{"compound": "K2NaLiTe2", "space_group": "No. 72", "method": "r²SCAN+rVV10", "hole effective mass along a [m_0]": 0.93, "c-axis hole mass m_h,c [m_0]": 1.0, "m_h* along b [m_0]": 49}
{"compound": "NiVO4", "space_group": "Cm", "method": "r²SCAN+U", "effective hole mass along a direction tilted 12° from the c axis [m_0]": 2.1, "m_h* (12° from a*) [m_0]": 3.0, "m_h* along b [m_0]": 3.9}
{"compound": "K2DyBiS4", "space_group": "No. 10", "method": "r²SCAN+rVV10", "hole effective mass at 2° from the a axis [m_0]": 0.43, "m_h* along b [m_0]": 2.4, "hole effective mass at 2° from the c* axis [m_0]": 7.7}
{"compound": "SrCuTeO5", "space_group": "No. 15", "method": "r²SCAN", "hole effective mass at 18° from the c* axis [m_0]": 2.8, "hole effective mass at 18° from the a axis [m_0]": 29, "m_h* along b [m_0]": 48}
{"compound": "RbScVBr6", "space_group": "P-31c", "method": "r²SCAN+U+rVV10", "hole effective mass in the ab plane [m_0]": 37}
{"compound": "Se2O3F2", "space_group": "No. 2", "method": "r²SCAN+rVV10", "m_h* at 20° from [110] [m_0]": 2.4, "m_h* at 16° from [1−1−1] [m_0]": 7.6, "m_h* at 16° from [101] [m_0]": 11}
{"compound": "Ac2CdTcO6", "space_group": "C2/m", "method": "r²SCAN", "hole effective mass at 20° from the c* axis [m_0]": 2.7, "m_h* along b [m_0]": 7.4, "m_h* along [10−1] [m_0]": 17}
{"compound": "La6Ti2O5S8", "space_group": "P21/m", "method": "r²SCAN", "hole effective mass at 19° from the c* axis [m_0]": 0.72, "m_h* along b [m_0]": 2.1, "hole effective mass at 19° from the a axis [m_0]": 3.4}
{"compound": "NaIF6", "space_group": "No. 148", "method": "r²SCAN", "hole effective mass in the ab plane [m_0]": 22, "c-axis hole mass m_h,c [m_0]": 10}
{"compound": "Rb4HgP2S8", "space_group": "P-1", "method": "r²SCAN+rVV10", "m_h* at 20° from [110] [m_0]": 0.91, "m_h* at 22° from [1−10] [m_0]": 1.3, "effective hole mass along the ab-plane normal [m_0]": 18}
{"compound": "C10H10Cl5FeN2", "space_group": "Ama2", "method": "r²SCAN+rVV10", "hole effective mass along a [m_0]": 1.1, "m_h* along b [m_0]": 21}
{"compound": "MgRhF6", "space_group": "R-3", "method": "r²SCAN", "hole effective mass in the ab plane [m_0]": 10, "c-axis hole mass m_h,c [m_0]": 14}
{"compound": "monoclinic Zn3(BO3)2", "method": "r²SCAN", "m_h* along b [m_0]": 2.3, "c-axis hole mass m_h,c [m_0]": 4.0}
{"compound": "Mg14NiAlO16", "space_group": "Pmmm", "method": "r²SCAN+U", "c-axis hole mass m_h,c [m_0]": 21}
{"compound": "C16H16CuN2S4", "space_group": "No. 14", "method": "r²SCAN+rVV10", "m_h* along b [m_0]": 12, "hole effective mass along a [m_0]": 38}
{"compound": "LiCuO2", "space_group": "No. 12", "method": "r²SCAN", "hole effective mass along a [m_0]": 1.6, "m_h* along b [m_0]": 1.9, "effective hole mass along the ab-plane normal [m_0]": 8.6}
{"compound": "RbPaCl6", "space_group": "No. 166", "method": "r²SCAN+rVV10", "hole effective mass in the ab plane [m_0]": 1.3, "c-axis hole mass m_h,c [m_0]": 3.2}
{"compound": "Zr2SeS3", "space_group": "No. 12", "method": "r²SCAN+rVV10", "m_h* along b [m_0]": 0.48, "hole effective mass at 16° from the a axis [m_0]": 0.75, "hole effective mass at 16° from the c* axis [m_0]": 0.89}
{"compound": "BaSn2Te3", "space_group": "No. 164", "method": "r²SCAN+rVV10", "hole effective mass in the ab plane [m_0]": 0.19, "c-axis hole mass m_h,c [m_0]": 0.80}
{"compound": "Li2BeI4", "space_group": "I-42m", "method": "r²SCAN+rVV10", "hole effective mass in the ab plane [m_0]": 1.5, "c-axis hole mass m_h,c [m_0]": 1.1}
{"compound": "Bi3SbO7", "space_group": "No. 2", "method": "r²SCAN", "m_h* (5° from a*) [m_0]": 2.5, "m_h* at 4° from [01−1] [m_0]": 3.3, "m_h* at 5° from [011] [m_0]": 5.2}
{"compound": "Na2GeOSe2", "space_group": "No. 36", "method": "r²SCAN", "hole effective mass along a [m_0]": 1.1, "m_h* along b [m_0]": 1.7, "c-axis hole mass m_h,c [m_0]": 1.9}
{"compound": "C7H11N3O5", "space_group": "P21", "method": "r²SCAN+rVV10", "m_h* along b [m_0]": 5.4, "hole effective mass at 9° from the a axis [m_0]": 23, "hole effective mass at 9° from the c* axis [m_0]": 45}
{"compound": "FrAuPuSe3", "space_group": "No. 63", "method": "r²SCAN+rVV10", "c-axis hole mass m_h,c [m_0]": 0.77, "hole effective mass along a [m_0]": 3.6}